First-principles data

Formula; Symmetry; Theory; Result
CsK2TaPo4; I-42m; r²SCAN+rVV10; "electron density-of-states effective mass 0.85 m0; effective DOS Nc (T = 300 K) 2e+19 cm^-3; splitting between the lowest and second-lowest conduction bands 0.04 eV; mh 0.69 m0; mh* (DOS) 0.63 m0; effective density of states in the valence band at room temperature 1.3e+19 cm^-3"
TlCu2MoCl8; P-1; r²SCAN+U+rVV10; "electron density-of-states effective mass 12 m0; effective DOS Nc (T = 300 K) 1.1e+21 cm^-3; energy offset of the next same-spin conduction band 0.01 eV; mh 6.9 m0; mh* (DOS) 6.1 m0; effective density of states in the valence band at room temperature 3.8e+20 cm^-3"